[rev-vdW-DF2] atomic H adsorbed on Si-terminated MnP-type RhSi(011) (axes b < a < c) precovered with 12.6 Si per nm², cell cross-section 1.58 nm^2 (remark: the search may have missed a lower arrangement of the layer): shortest interfacial H–Si bond, adsorbate H to surface Si = 1.51 Å